Simulation summary

Crystal, System, Theory, Remark, Result
AlN, "(Ge(Al)–Li(Al)) defect complex, charge +1, spin 1, about C1 symmetry, nucleus: Li with 4 N at 1.90 to 2.30 Å, part of the defect, 2.17 Å from the atom with the most spin", r2SCAN on HSE06 geometries, the ground state is unsure, isotropic ⁷Li hyperfine coupling a -6.55 MHz; axial ⁷Li hyperfine coupling b (A∥ = a + 2b) -1.47 MHz; quadrupole coupling eQVzz/h of ⁷Li 0.37 MHz; net spin on the atom (in its Voronoi cell) 0.064 electrons
monoclinic Ga2O3, "(C(O)–Li(Ga)) defect complex, charge +1, spin 1/2, on the Ga site with 6 O at a mean 2.00 Å and the O site with 4 Ga at a mean 2.01 Å, about Cs symmetry, nucleus: Li with 3 O at 1.78 to 1.92 Å and 1 C at 2.11 Å, part of the defect, 2.11 Å from the atom with the most spin", DFT-HSE06, this charge is never the stable one, isotropic ⁷Li hyperfine coupling a 21.1 MHz; axial ⁷Li hyperfine coupling b (A∥ = a + 2b) 4.22 MHz; quadrupole coupling eQVzz/h of ⁷Li -0.27 MHz; field-gradient asymmetry η 0.73; net spin on the atom (in its Voronoi cell) 0.053 electrons; net s spin on the atom (in its PAW sphere) 0.002 electrons